r2SCAN meta-GGA run on CuHgInS3 [P1] finished: maximum phonon frequency at Γ (simulation cell) = 322.2 1/cm
HSE06+D3(BJ) run on ZrVBr6 [P-31m], at 3 GPa finished: maximum phonon frequency at Γ (simulation cell) = 302.2 1/cm, maximum local spin moment = 2.516 μ_B
GFN1-xTB (tight binding) run on Al2InP3 [P6322] finished: maximum phonon frequency at Γ (simulation cell) = 302.1 1/cm, mixing enthalpy with respect to P63/mmc AlP and P63/mmc InP = -191.3 meV atom⁻¹
r2SCAN meta-GGA run on ZrTiAg2In2 [P-4m2] finished: maximum phonon frequency at Γ (simulation cell) = 209.7 1/cm, mixing enthalpy with respect to F-43m ZrAgIn and F-43m TiAgIn = 10.13 meV atom⁻¹
HSE06 hybrid DFT run on Sb2Ti4O11 [C2/m] finished: maximum phonon frequency at Γ (simulation cell) = 946.8 1/cm
SevenNet-0+D3(BJ) (machine-learned potential) run on manganese monotelluride [Cmc2_1], +1.2% biaxial strain in the (100) plane finished: maximum phonon frequency at Γ (simulation cell) = 184.6 1/cm
r2SCAN+D3(BJ) run on yttrium tribromide [C2/m] finished: maximum phonon frequency at Γ (simulation cell) = 220.6 1/cm
DFT (PBEsol) run on Mg2ZnTe3 [Cmc21] finished: maximum phonon frequency at Γ (simulation cell) = 254.0 1/cm, mixing enthalpy with respect to P63mc ZnTe and P63mc MgTe = 9.785 meV atom⁻¹